Computed values

Formula, Space group, Case, Method, Result
SrCuOS, Pmmm, -, DFT-PBEsol, calculated energy band gap 0.0 eV
TiTaC2, R3m, +1% biaxial strain in the (0001) plane, DFT-PBE, lattice parameter a 3.420 Å; lattice parameter c 16.39 Å; density 7.588 g cm⁻³; mean NN distance 2.066 Å; shortest bond length from Ti to its first coordination sphere 2.071 Å; maximum first-shell bond length around titanium 2.087 Å
In₃Ga₂As₂Sb₃, #8, "[100] axis strained by +1.5%, remaining dimensions unchanged", DFT-PBEsol, strain energy E_s 1.862 meV/atom; axial stress under uniaxial loading (tensile positive) 1.391 GPa
In₄AlP₄Sb, #8, -, PBE0, calculated energy band gap 1.4 eV
SnGe₂SiO₈, #12, (001) plane strained biaxially by -1%, rigid-ion Morse (force field), atomic volume 10 Å3/atom
parascandolaite (potassium magnesium fluoride), -, +3% uniaxial strain parallel to [110], GLLB-SC, calculated energy band gap 12.9 eV
tetragonal zirconium oxysulfide, -, (110) plane strained biaxially by -2.4%, GLLB-SC, directionally averaged hole effective mass (harmonic mean) 0.554 m_e
Ta₅SiC₆, #157, -, MACE-MPA-0 (machine-learned potential), isotropic shear modulus μ (Hill approximation) 63.10 GPa; E_VRH 172.3 GPa; single-crystal elastic constant C11 272.6 GPa; single-crystal elastic constant C12 213.6 GPa; single-crystal elastic constant C13 132.7 GPa; single-crystal elastic constant C33 419.3 GPa